Computed values

TiN(111) with a mixed O/OH termination (O:OH = 2:1) filling all sites of the next N layer, surface Ti atom (bonded to 2 O and 3 N, and to N of the adsorbate; 1.1 Å below the adsorbate-free surface's top heavy atom; one of 2 alike) beside intact adsorbed NO, coverage 1.08 per nm² | RPBE ΔSCF on r2SCAN+rVV10 geometries (remark: its lab check passed, but had no case like this; an idealized termination; its calibration, in a metal, may not carry over; a bond of the surface opens) | Ti 2p3/2 XPS peak position on a Fermi-referenced binding-energy scale calibrated with one measured line 455.06 eV
bare C54-TiSi2(001), surface Ti atom (bonded to 8 Si, and to O of the adsorbate; 0.1 Å above the adsorbate-free surface's top heavy atom) beside intact adsorbed O2, coverage 0.64 per nm² | r2SCAN ΔSCF on r2SCAN+rVV10 geometries (remark: its lab check passed, but had no case like this; the thin slab distorts; the surface is metastable, as it has a lower form; its calibration, in a metal, may not carry over; at best metastable, as a reacted form is lower) | Ti 2p3/2 XPS peak position on a Fermi-referenced binding-energy scale calibrated with one measured line 454.19 eV